Computed values

According to r2SCAN + a Boltzmann size-effect model, Lu2Ni2Al (space group Immm) ((001) top surface, current along [100], single crystal with fully diffuse surfaces) (remark: not checked against measurements; its bulk resistivity comes from a calculation that missed its lab check) has a ρ(295 K) of a square wire, w = h = 5 nm of 19.3 μΩ·cm, a ρ(295 K) of a square wire, w = h = 10 nm of 14.9 μΩ·cm and a ρ(295 K) of a square wire, w = h = 20 nm of 12.6 μΩ·cm.